HSE06 hybrid DFT gives polar orthorhombic (Pca21) HfO2 with Cr on 12.5% of the cation sites and compensating vacancies on 3.12% of the O sites (stress-free, one quasi-random Hf28Cr4O62 cell, single domain, axis 1 the long one and 3 along the polarization as counted from fluorite) (remark: not checked against measurements) an elastic tensor component C44 of 82 GPa, an elastic tensor component C55 of 69 GPa and an elastic tensor component C66 of 105 GPa.
transition-state theory on r2SCAN+rVV10 predicts that the reaction O-H* + RuO4 → O-RuO3(OH)* at a full inhibitor layer of trimethoxy(phenyl)silane (bound by SiPh(OMe)3 + H* → SiC8H11O2* + CH4O; 2.1 per nm²) on amorphous SiO2 with 4.1 OH per nm² (1.45 nm² cell, gas at 10 Pa) (remark: not checked against measurements; one patch of a glass that a learned potential made; the slab has a lower form; with estimated vibrations) has a log10 of the first-order pre-exponential factor for reaction of the adsorbed species in s⁻¹ at 250 °C of 11.2 and a log10(k/s⁻¹) from the adsorbed state at 250 °C of -0.6.